Computed values

## MoWTaP₃ (P-6m2), P-6m2 configuration, 0% heteroatomic pairs
DFT-PBEsol results
crystal density: 10.50 g/cc
average nearest-neighbor distance ⟨dNN⟩: 2.462 Å
unit cell dimension a: 3.233 Å
c: 19.35 Å